Simulation summary

[r²SCAN] kappa-phase Zr₉Mo₄B: ρ = 7.30 g/cm³, E_hull (compound itself excluded from the hull) = 35 meV per atom, cohesive energy = 5.84 eV atom⁻¹, N(EF) = 0.71 per eV per atom
[r²SCAN] TaRh₅Ga₄ (R3̄m, No. 166): ρ = 11.48 g/cm³, E_hull (compound itself excluded from the hull) = 62 meV per atom, cohesive energy = 5.31 eV atom⁻¹, N(EF) = 0.75 per eV per atom
[PBEsol] Sc₄InN₃ (P6₃/mmc, No. 194): ρ = 5.03 g/cm³, E_hull (compound itself excluded from the hull) = -6 meV per atom, N(EF) = 0.23 per eV per atom
[r²SCAN] Ba2TeBr2 (Pnma): ρ = 4.71 g/cm³, E_hull (compound itself excluded from the hull) = 73 meV per atom, cohesive energy = 4.10 eV atom⁻¹
[r²SCAN] TmAl₂ (Fd3̄m, No. 227): ρ = 6.35 g/cm³, E_hull (compound itself excluded from the hull) = -95 meV per atom, N(EF) = 0.61 per eV per atom [observed: density = 6.286 g/cm³ (X-ray density)]
[r2SCAN+rVV10] LaAuI (P3̄m1, No. 164): ρ = 7.45 g/cm³, E_hull (compound itself excluded from the hull) = 53 meV per atom, cohesive energy = 4.38 eV atom⁻¹, N(EF) = 0.25 per eV per atom
[r²SCAN] BiScTe₃ (R3m, No. 160): ρ = 6.33 g/cm³, E_hull (compound itself excluded from the hull) = 25 meV per atom, cohesive energy = 3.45 eV atom⁻¹
[r²SCAN] Sr₂FeO₃ (Immm, No. 71): ρ = 5.18 g/cm³, E_hull (compound itself excluded from the hull) = 36 meV per atom, cohesive energy = 5.29 eV atom⁻¹
[r2SCAN+U+rVV10] MgMnO₃ (R3̄, No. 148): ρ = 4.40 g/cm³, E_hull (compound itself excluded from the hull) = -11 meV per atom
[r²SCAN] Co₂Sn₃Te₃ (R3̄, No. 148): ρ = 7.46 g/cm³, E_hull (compound itself excluded from the hull) = -14 meV per atom, cohesive energy = 3.47 eV atom⁻¹ [observed: CoSn1.5Te1.5 (alloy, trigonal, R-3): density = 7.5 g/cm³ (calculated from X-ray cell)]
[r²SCAN] α-MnAs (P63/mmc): ρ = 6.20 g/cm³, E_hull (compound itself excluded from the hull) = -66 meV per atom, cohesive energy = 3.49 eV atom⁻¹, N(EF) = 0.40 per eV per atom [observed: density = 6.17 g/cm³ (powder, 293 K)]
[r2SCAN+rVV10] Li₂Ti₂Sb₂O (I4/mmm, No. 139): ρ = 4.96 g/cm³, E_hull (compound itself excluded from the hull) = -14 meV per atom, cohesive energy = 4.38 eV atom⁻¹, N(EF) = 0.04 per eV per atom
[r²SCAN] NaTbO2 (R-3m): ρ = 6.37 g/cm³, E_hull (compound itself excluded from the hull) = 15 meV per atom
[MS2] Pd₉GaSn₂ (I4mm, No. 107): ρ = 11.39 g/cm³, N(EF) = 0.34 per eV per atom
[r2SCAN+U] Sr₇Cu₁₆FeO₂₄ (Cm, No. 8): ρ = 5.48 g/cm³, E_hull (compound itself excluded from the hull) = 60 meV per atom
[r²SCAN] Y₁₃Co₂ (C2/m, No. 12): ρ = 4.66 g/cm³, E_hull (compound itself excluded from the hull) = 49 meV per atom, cohesive energy = 4.18 eV atom⁻¹, N(EF) = 0.91 per eV per atom
[r2SCAN+rVV10] Ga₄SbP₃ (I4̄2m, No. 121): ρ = 4.67 g/cm³, E_hull (compound itself excluded from the hull) = 43 meV per atom, cohesive energy = 3.59 eV atom⁻¹
[r²SCAN] Fe₄Co₃Si₃ (R3m, No. 160): ρ = 7.52 g/cm³, E_hull (compound itself excluded from the hull) = 25 meV per atom, cohesive energy = 5.02 eV atom⁻¹, N(EF) = 0.24 per eV per atom
[r2SCAN+rVV10] Tl3NbTe4 (I-43m): ρ = 7.10 g/cm³, E_hull (compound itself excluded from the hull) = 30 meV per atom, cohesive energy = 3.34 eV atom⁻¹
[r2SCANh] BiGa₂₄Al₇N₃₂ (P1, No. 1), without spin polarization: ρ = 5.78 g/cm³
[r2SCANh] Ca₈In₁₅SbO₃₂ (Cm, No. 8), without spin polarization: ρ = 5.58 g/cm³
[r²SCAN] MgPdZn (Cmcm, No. 63): ρ = 6.60 g/cm³, E_hull (compound itself excluded from the hull) = 39 meV per atom, cohesive energy = 2.94 eV atom⁻¹, N(EF) = 0.32 per eV per atom
[r²SCAN] WCr2 (Fd-3m): ρ = 12.35 g/cm³, E_hull (compound itself excluded from the hull) = 268 meV per atom, cohesive energy = 4.71 eV atom⁻¹, N(EF) = 1.34 per eV per atom
[r2SCAN+rVV10] Sc₅Ru (C2/m, No. 12): ρ = 4.10 g/cm³, E_hull (compound itself excluded from the hull) = 35 meV per atom, cohesive energy = 4.84 eV atom⁻¹, N(EF) = 0.77 per eV per atom